Calculated properties

formula & space group & case & theory & lowest optical phonon at the zone centre (negative if imaginary) [cm⁻¹] \\
\hline
ordered Cd0.5Hg0.5Se & P3m1 & - & PBEsol & 24.75 \\
IrAl2 & Fm-3m & - & PBEsol & 247.1 \\
CsCl-type AgLa & Pm-3m & +2% biaxial strain in the (001) plane & PBE & 90.87 \\
hcp Fe & P63/mmc & +3% uniaxial strain along [11-20], other dimensions held & PET-OMAD-S (machine-learned potential) & 240.8 \\